Calculated properties

IrCr3V4 [#123] by r²SCAN => density of states at the Fermi level with spin-orbit coupling 0.34 per eV per atom, atomisation energy per atom including spin-orbit effects 4.67 eV per atom
Ti6Bi7SrO24 [#1] by r²SCAN => E_f -2.37 eV per atom
YRuGe [Pnma] by r²SCAN => Y 4d partial density of states at the Fermi level per eV per Y atom 0.72, Ru 4d partial density of states at the Fermi level per eV per Ru atom 0.93, Ge 4s partial density of states at the Fermi level per eV per Ge atom 0.024, Ge 4p partial density of states at the Fermi level per eV per Ge atom 0.50
Ba2Hf3S8 [C2/m] by r²SCAN+rVV10 => bulk elastic modulus 55 GPa
Pd4Mg3Y2 [#164] by r²SCAN => mean atomic volume 19.3 Å^3/atom
Mg2Pd3Zn2 [Cmmm] by r²SCAN => imaginary dielectric function ε_2 (interband only) at 0.5 eV 74, imaginary dielectric function ε_2 (interband only) at 0.75 eV 45, imaginary dielectric function ε_2 (interband only) at 1 eV 24, imaginary dielectric function ε_2 (interband only) at 1.25 eV 16, imaginary dielectric function ε_2 (interband only) at 1.5 eV 13, imaginary dielectric function ε_2 (interband only) at 2 eV 9.9
Ta2TeSe8 [#97] by r²SCAN+rVV10 => bulk elastic modulus 30 GPa
BaC4O4 (barium squarate) [#140] by HSE06 => calculated smallest direct gap 4.26 eV, calculated E_gap with SO coupling 4.15 eV